compound & system & method & remark & result \\
\hline
dangling orbital on arsenic back-bonded to one In and two Ga atoms close to where Al$_2$O$_3$ meets the In$_{0.5}$Ga$_{0.5}$As(110) surface & 1.1 Å into the In0.5Ga0.5As from interface 2, the lower (110) face of In0.5Ga0.5As against Al2O3, total charge -1, reaction: As-H + H in a bond of the channel → bare As + H2 & r2SCAN + harmonic transition-state theory & one path at one site in one model; the reactants have a lower arrangement; only H's modes are counted, with one too many at the saddle; no tunnelling; not checked against measurements & hydrogen/deuterium rate ratio of the forward reaction at 125 °C 1.7; hydrogen/deuterium rate ratio of the forward reaction at 400 °C 1.3 \\
SiO2 on Si(001) (model 3) & Si dangling bond (backed by three Si, a model of the Pb1 centre) near the interface, 1.0 Å into the Si from interface 1, total charge 0, reaction: Si-H → H in one of that atom's back bonds & r2SCAN + harmonic transition-state theory & one path at one site in one model; only H's modes are counted, with one too many at the saddle; no tunnelling; the same calculation in HSE06 missed its lab check & hydrogen/deuterium rate ratio of the forward reaction at 125 °C 1.2; hydrogen/deuterium rate ratio of the forward reaction at 400 °C 1.1 \\
vacant O site near the interface of La-doped HfO$_2$/SiO$_2$ on Si(001) & 0.3 Å into the amorphous SiO2 from interface 3, the second interface of SiO2 with HfO2, total charge 0, reaction: the O vacancy + H2 → 2 H on its cations & r2SCAN + harmonic transition-state theory & one path at one site in one model; only H's modes are counted; no tunnelling; not checked against measurements & hydrogen/deuterium rate ratio of the forward reaction at 125 °C 2.0; hydrogen/deuterium rate ratio of the forward reaction at 400 °C 1.9; reverse-rate isotope ratio, H over D, at T = 125 °C 1.5; reverse-rate isotope ratio, H over D, at T = 400 °C 1.4 \\
oxygen vacancy (V_O) in the vicinity of the Al$_2$SiO$_5$/GaN(0001) interface & 2.4 Å into the amorphous Al2SiO5 from interface 1, the Ga face, (0001), of GaN against Al2SiO5, total charge +1, reaction: among the atoms of Si-H-Si, a step that breaks O-Al, O-Si, O-Al and Si-H and forms O-H, Al-O and Si-Si & r2SCAN + harmonic transition-state theory & one path at one site in one model; a more direct path may be much lower; only H's modes are counted; no tunnelling; not checked against measurements & hydrogen/deuterium rate ratio of the forward reaction at 125 °C 2.2; hydrogen/deuterium rate ratio of the forward reaction at 400 °C 1.7 \\
missing oxygen atom near the interface of o-Hf$_{0.5}$Zr$_{0.5}$O$_2$(100) on a-Al$_2$O$_3$ & 0.8 Å into the orthorhombic Hf0.5Zr0.5O2 from interface 1, total charge +1, reaction: H in the O vacancy → the vacancy + H on a nearby anion & r2SCAN + harmonic transition-state theory & one path at one site in one model; a higher saddle may be missing; only H's modes are counted; no tunnelling; not checked against measurements & hydrogen/deuterium rate ratio of the forward reaction at 125 °C 0.6; hydrogen/deuterium rate ratio of the forward reaction at 400 °C 0.9 \\